We ran r2SCAN+rVV10//rev-vdW-DF2 on solid Zn(tmeda)(C3H9SiTe)2 (C3H9SiTe has SMILES C[Si](C)(C)[Te-]) (ordered representation of a disordered molecular crystal, in space group P21/c, primitive cell containing 4 formula units) (remark: the same calculation in rev-vdW-DF2 missed its lab check on differences between like compounds) and found that its sublimation energy at 0 K without ZPE is 141.8 kJ mol⁻¹ and its ΔH_sub(298 K) estimated as ΔE_static − 2RT is 136.9 kJ mol⁻¹.
When solid Ti(C7H9N)Br4 (C7H9N has SMILES Cc1cccc(C)n1) (molecular solid, space group C2, 2 formula units in the primitive cell) is calculated with r2SCAN-D4//rev-vdW-DF2 (remark: the same calculation in rev-vdW-DF2 missed its lab check on differences between like compounds), the sublimation energy at 0 K without ZPE is 108.3 kJ mol⁻¹, the enthalpy change on sublimation at 298 K is 104.0 kJ mol⁻¹ and the van der Waals (D4) contribution to the static-lattice sublimation energy is 58.1 kJ mol⁻¹.